First-principles data

AlGa2NP2 in P3m1 was studied in GGA-PBEsol (remark: without LO-TO splitting), where its ω_max(Γ) equals 673 cm-1. BaNaRb2F6 in Fm-3m was studied in vdW-DF-cx (remark: without LO-TO splitting), where its ω_max(Γ) equals 377 cm-1. ZnHgSeTe in P3m1 (+3% biaxial strain in the (001) plane) was studied in PBEsol+D3(BJ), where its calculated VBM–CBM gap equals 0.0 eV. Sr2SnPbSi in Pm (-2.4% biaxial strain in the (010) plane) was studied in HSE06, where its V/N equals 30 Å³ per atom. Within Stillinger-Weber (force field), ordered HgSe0.25S0.75 in P-43m is found to have a V/N of 26 Å³ per atom. BeBa3N2Se in P4/mmm was studied in LAK, where its V/N equals 26 Å³ per atom. Within PET-OMat-S (machine-learned potential), In3BN4 in P-43m is found to have an incompressibility of 152 GPa. Within PET-MAD-S 1.6 (machine-learned potential), IrB2 in Pmmn is found to have a min. optical phonon freq. at Γ (imag. as negative) of 98.07 cm-1.